Computed values

Formula  Symmetry  Theory  Remark  YSc2In2N5–YSc2Al2N5 mixing energy (Cm endmembers as reference) [meV/atom]
YSc2AlInN5  Cm  PBEsol  doubtful: the cell and its end members may not have kept one structure  16.91